Computed values

- Ba2CuO2(OH)2 in C2/c: r2SCAN+rVV10 volume 13 Å³ per atom
- LiCuS in P-42m: r2SCAN meta-GGA volume 17 Å³ per atom
- LiAlS2 in Pna2_1: r2SCAN meta-GGA formation energy -1.5 eV per atom
- Sc2Mg4Cu5Zn3 in R-3m: r2SCAN meta-GGA density 5.29 g/cm³, cohesive energy 2.90 eV/atom, states at Fermi level 0.364 per eV per atom